DFT results

Formula; Symmetry; System; Theory; Remark; Result
alpha-AlF3; R-3c; Bi on Al's site; HSE06; -; photoluminescence linewidth at 300 K for recombination of a conduction-band electron with the defect in charge state +1 0.90 eV
MgZn3Se4; P-43m; Ir on Mg's site, an ordered alloy; HSE06; -; photoluminescence linewidth at 300 K for recombination of a conduction-band electron with the defect in charge state +1 0.36 eV
luzonite Ga3AlAs4; P-43m; Ti on Ga's site, an ordered alloy; DD-RSH-CAM; this method missed its lab check on levels; photoluminescence linewidth at 300 K for recombination of a valence-band hole with the defect in charge state -1 0.20 eV
rhombohedral BaTiO3; R3m; W on Ti's site; HSE06; -; photoluminescence linewidth at 300 K for recombination of a valence-band hole with the defect in charge state +1 0.73 eV